| formula | system | functional | remark | result |
|---|---|---|---|---|
| aqueous-phase Si–H scission by OH⁻ in the SiH₂(SiH₃)-H cluster model of Si | extra explicit waters: 3, etchant: 1 M, mechanism: associative | LC-ωPBE-D3(BJ)/SMD//B3LYP-D4 | this method missed its lab check; in ωB97M-V/SMD it lies below a neighboring minimum, so is no barrier from that side | ΔG‡ for H transfer via TS3 measured from the separated reactants at 25 °C 57.9 kJ mol⁻¹ |
| W(110) (clean surface) | reaction Mo(PhEt)2 → C16H19Mo* + H* (by C-H scission; Mo(PhEt)2 = bis(ethylbenzene)molybdenum) at a full inhibitor layer of bis(dimethylamino)dimethylsilane (bound by SiMe2(NMe2)2 → SiC4H12N* + C2H6N*; 1.3 per nm²), less one molecule per cell,, in-plane cell area 1.48 nm², pressure of the gas 10 Pa | transition-state theory on r2SCAN+rVV10 | not checked against measurements; a structure isn't fully relaxed; with estimated vibrations | log10 of the reaction probability at 250 °C 0.0 |
| amorphous InGaZnO4 | In atom (bonded to 5 O; 3.49 Å from the defect) at interstitial H (charge -1; as H on metal; nearest metals Zn at 1.7 Å, Zn at 1.7 Å, Ga at 2.8 Å, Zn at 3.4 Å and Ga at 3.5 Å) | r2SCAN | not checked against measurements; a learned potential made the glass; usually not the lowest form at this charge; includes a lasting rearrangement of the glass; without the cell's charged background, about 0.2 eV higher per unit of positive charge; with the core hole its sign may differ | In 1s BE shift (initial state only) vs. mean In BE of the defect-free film -0.30 eV; initial-state In 1s core-level shift (CLS) from the same atom's binding energy in the pristine structure 0.05 eV |
| aqueous [Ta(H₂NSO₃)(OH)₄(H₂O)] complex | distorted octahedral, singlet, ligand bound by 1 sulfuryl O; ligand, in any protonation state: sulfamate | ωB97M-V/SMD//B3LYP-D4 with no outer waters | - | Wiberg bond order from Ta to the ligand's sulfuryl O 0.35; lowest Ta–OH Wiberg bond index 0.91; max. WBI(Ta–OH) 0.99; Wiberg bond index between tantalum and the aqua ligand 0.32 |